Simulation summary

crystal, case, method, remark, result
gas-phase reaction HfCl3(NiPr2) → HfCl3 + NiPr2, -, ωB97M(2)//PBE0-D3(BJ), not checked against measurements, bond strength as the dissociation enthalpy at T = 298 K 419.0 kJ/mol
gas-phase reaction GeMe3(vinyl) → GeMe3 + vinyl, -, ωB97M(2)//PBE0-D3(BJ), not checked against measurements, bond strength as the dissociation enthalpy at T = 298 K 377.1 kJ/mol
gas-phase reaction InCl2(NC4H8) → InCl2 + NC4H8, NC4H8: pyrrolidino, ωB97M(2)//PBE0-D3(BJ), not checked against measurements, bond strength as the dissociation enthalpy at T = 298 K 235.0 kJ/mol
gas-phase reaction SbH2Cl → SbH2 + Cl, -, PBE0-D3(BJ), -, "bond strength as the dissociation enthalpy at T = 298 K 317.3 kJ/mol; entropy of reaction, ΔS_rxn (T = 298 K, P = 1 bar) 121 J/(mol K)"
gas-phase reaction AuMe3(NMe3) → AuMe3 + NMe3, -, r2SCAN-D4//PBE0-D3(BJ), this method missed its lab check, bond strength as the dissociation enthalpy at T = 298 K 114.9 kJ/mol
gas-phase reaction In(NMe2)3 → In(NMe2)2 + NMe2, -, PBE0-D3(BJ), not checked against measurements, "bond strength as the dissociation enthalpy at T = 298 K 206.3 kJ/mol; entropy of reaction, ΔS_rxn (T = 298 K, P = 1 bar) 190 J/(mol K)"
gas-phase reaction BCl2(NEtMe) → BCl2 + NEtMe, -, CCSD(T)//PBE0-D3(BJ), not checked against measurements, bond strength as the dissociation enthalpy at T = 298 K 523.2 kJ/mol
the gas-phase reaction PMe2I → PMe2 + I, -, ωB97M(2)//PBE0-D3(BJ), -, bond strength as the dissociation enthalpy at T = 298 K 231.2 kJ/mol
the gas-phase reaction Bi(NHtBu)3 → Bi(NHtBu)2 + NHtBu, -, ωB97M-V//PBE0-D3(BJ), not checked against measurements, bond strength as the dissociation enthalpy at T = 298 K 220.0 kJ/mol; G(products) − G(reactants) at 298 K and 1 bar 158 kJ/mol; G(products) − G(reactants) at 500 K and 1 bar 113 kJ/mol; G(products) − G(reactants) at 700 K and 1 bar 68 kJ/mol
gas-phase reaction ZrF(NMe2)3 → Zr(NMe2)3 + F, -, r2SCAN-D4//PBE0-D3(BJ), not checked against measurements, bond strength as the dissociation enthalpy at T = 298 K 654.1 kJ/mol
gas-phase reaction Ge(NMe2)2(OH)2 → Ge(NMe2)2(OH) + OH, -, CCSD(T)//PBE0-D3(BJ), not checked against measurements, bond strength as the dissociation enthalpy at T = 298 K 439.9 kJ/mol
gas-phase reaction GaMe2(nPr) → GaMe2 + nPr, -, ωB97M(2)//PBE0-D3(BJ), not checked against measurements, bond strength as the dissociation enthalpy at T = 298 K 305.8 kJ/mol